First-principles data

Within DFT (r2SCAN), Ga2Ti5Te2 [No. 64] is found to have a states at the Fermi level of 0.43 per eV per atom.

AlIn2Y3 [No. 123] was studied in DFT (r2SCAN), where its states at the Fermi level equals 0.43 per eV per atom.

Within DFT (r2SCAN), Sn3Pt2IrY3 [No. 189] is found to have a states at the Fermi level of 0.39 per eV per atom.

Within DFT (r2SCAN), PtPd3Mo2 [No. 25] is found to have a states at the Fermi level of 0.66 per eV per atom.

Ni5La2Si3 [No. 72] was studied in DFT (r2SCAN), where its states at the Fermi level equals 0.71 per eV per atom.

rock-salt HoSe [Fm-3m] was studied in DFT (r2SCAN), where its states at the Fermi level equals 0.46 per eV per atom.

Within DFT (r2SCAN), Sr2LaPt4Sn3 [P-4m2] is found to have a states at the Fermi level of 0.45 per eV per atom.

Ce2YN3 [Immm] was studied in DFT (r2SCAN), where its states at the Fermi level equals 0.74 per eV per atom.